Calculated properties

ordered Sn0.5Ge0.5 (space group No. 186) / GFN1-xTB (tight binding) / ΔE (vs. P2/c phase) 138.6 meV/atom